DFT results

MgZnCdSSe2 (Cc, #9) | r2SCAN | volume: 24.6 Å³ per atom
FeNi5 (P-62m, #189) | MACE-MPA-0 (machine-learned potential) | volume: 11.0 Å³ per atom